Computed values

- CaLa2YSb4 (space group P2/m): r²SCAN+rVV10 B_0 54 GPa
- AlO8Sr4Ta (space group Cmmm, No. 65): DFT (r2SCAN) B_0 138 GPa
- Ag2PtY3 (space group P-3m1, No. 164): DFT (r2SCAN) B_0 87 GPa
- Ag2NiGaF8 (space group P2/m): r²SCAN+U B_0 43 GPa
- GaZr (space group I4_1/amd, No. 141): DFT (r2SCAN) B_0 123 GPa
- Ga2Ru (space group Fddd, No. 70): DFT (r2SCAN) B_0 180 GPa
- CuC4N10H10Cl2 (space group P-1, No. 2): r²SCAN+rVV10 B_0 21 GPa
- Ni10P3Zn (space group P-3m1, No. 164): DFT (r2SCAN) B_0 210 GPa
- YScZn2 (space group P4/mmm): DFT (r2SCAN) B_0 74 GPa
- HgSe2Zn (space group Cm, No. 8): r²SCAN+rVV10 B_0 60 GPa
- Er2Ni2Sn (space group P4/mbm, No. 127): DFT (r2SCAN) B_0 98 GPa
- AuGaMg (space group P-62m, No. 189): DFT (r2SCAN) B_0 86 GPa